First-principles data

Fe substituting for Nb in NbWS2Se2 (P3m1) (1 in 4) was studied in DFT-LDA (remark: doubtful), where its electronic DOS in a window of about ±0.4 eV centered on the Fermi energy equals 0.164 states/eV per atom.